Computed values

Crystal & Space group & System & Theory & Quadrupole coupling eQVzz/h of ⁷⁵As [MHz] & Net spin on the atom (in its Voronoi cell) [electrons] \\
\hline
zinc-blende GaAs & F-43m & Mn on Ga's site, charge -1, spin 5/2, about Td symmetry, nucleus: As with 4 Ga at 2.45 to 2.46 Å, 10.13 Å from the atom with the most spin, mean of 12 alike & PBEsol on HSE06 geometries & -3.17 & 0.003 \\